CoPt2Cu2 (P-3m1), +2.4% uniaxial strain along [0001], other dimensions held by OFR2 -> calculated band gap 0.0 eV
ZrPo (P63/mmc), +1.5% uniaxial strain along [1-100], other dimensions held by DFT-HSE06 -> calculated band gap 0.0 eV
ZrIr2Si (Cmcm) by DFT-r2SCAN -> calculated band gap 0.0 eV
C6H6N2O2Te (P-1), -2% biaxial strain in the (001) plane by HSE06+D3(BJ) -> calculated band gap 2.9 eV